Calculations on Sr2Bi2Se7 (Imma, no. 74) with SevenNet-0 (machine-learned potential) yield a minimum optical phonon frequency ω_min at the Γ point (imaginary modes negative) of -115.3 1/cm. With GGA-PBEsol, we obtain for ordered SrAuP0.5As0.5 (P-6m2, no. 187) a minimum optical phonon frequency ω_min at the Γ point (imaginary modes negative) of 56.19 1/cm. Calculations on ordered Sc4.5In1.5N (P-3m1, no. 164) with PET-MAD-S 1.6 (machine-learned potential) yield a minimum optical phonon frequency ω_min at the Γ point (imaginary modes negative) of 101.3 1/cm. Calculations on Pd2BiTe (P-6m2, no. 187) with MACE-MPA-0 (machine-learned potential) yield a minimum optical phonon frequency ω_min at the Γ point (imaginary modes negative) of 64.47 1/cm.